Simulation summary

[r²SCAN-D4//ωB97X-D3(BJ)] gas-phase dissociative electron attachment e⁻ + ZrCp(NH2)3 → Zr(NH2)3⁻ + Cp (remark: not checked against measurements): thermodynamic threshold (T = 0 K) = 3.89 eV